First-principles data

According to r²SCAN, CaZr2Pt2 (I4/mmm, No. 139) has an electronic density of states near the Fermi level (within about 0.2 eV) of 0.464 states/eV per atom, a polarization-averaged intraband plasma energy of 3.390 eV, an in-plane Drude plasma frequency of 3.029 eV, a Drude plasma energy ħω_p along the c axis of 4.016 eV, a mean ρ0 × λ over crystal directions of 20.97 10⁻¹⁶ Ω m² and a ρ0λ within the basal plane of 27.27 10⁻¹⁶ Ω m². At the GGA-PBEsol level, Ti3RhPt2 (P4/mmm, No. 123) shows an electronic density of states near the Fermi level (within about 0.2 eV) of 1.079 states/eV per atom, a polycrystalline shear modulus in the Voigt-Reuss-Hill approximation of 75.21 GPa, an E_Hill of 202.0 GPa, an elastic constant C11 of 319.8 GPa, an elastic constant C12 of 143.8 GPa and an elastic constant C13 of 166.1 GPa. At the r2SCAN+SOC level, Ta4Nb3 (I4/mmm, No. 139) shows an electronic density of states near the Fermi level (within about 0.2 eV) of 1.400 states/eV per atom. According to r2SCAN+SOC, Sn5GeSi3C (Cm) (at 1.5 GPa) has an electronic density of states near the Fermi level (within about 0.2 eV) of 0.045 states/eV per atom. At the rSCAN level, L12 TiCo3 (Pm-3m, No. 221) (-1.5% (001) biaxial strain) (remark: doubtful) shows an electronic density of states near the Fermi level (within about 0.2 eV) of 0.819 states/eV per atom, an average vF of 2.799 10⁵ m/s, a spin polarization near the Fermi level of -91.31 % and a highest spin magnetic moment among all atomic sites of 1.328 μ_B. At the HSE level, Ba2Au (Cmce, No. 64) shows an electronic density of states near the Fermi level (within about 0.2 eV) of 0.850 states/eV per atom. At the HSEsol level, Si4C3Ge (P-43m) shows an electronic density of states near the Fermi level (within about 0.2 eV) of 0.064 states/eV per atom. At the HSE level, NdPdGa6 (P4/mmm, No. 123) shows an electronic density of states near the Fermi level (within about 0.2 eV) of 0.502 states/eV per atom, a spin polarization near the Fermi level of 48.57 % and a highest spin magnetic moment among all atomic sites of 3.499 μ_B. At the DFT-LDA level, LiAgAl2 (P4/mmm) (on the lattice of PdAgAl2) shows an electronic density of states near the Fermi level (within about 0.2 eV) of 0.295 states/eV per atom and an average vF of 8.911 10⁵ m/s. At the PBEsol+SOC level, PbSc2RuO6 (R3, No. 146) shows an electronic density of states near the Fermi level (within about 0.2 eV) of 0.471 states/eV per atom, a highest spin magnetic moment among all atomic sites of 1.353 μ_B and a magnitude of the largest atomic orbital magnetic moment of 0.098 μ_B. According to rVV10, NaGaSTe (P-3m1, No. 164) (cell parameters taken from InGaSTe) has an electronic density of states near the Fermi level (within about 0.2 eV) of 0.846 states/eV per atom. According to OFR2, Rb2BaPtO4 (I-4m2, No. 119) (cell parameters taken from K2BaPtO4) has an electronic density of states near the Fermi level (within about 0.2 eV) of 1.288 states/eV per atom.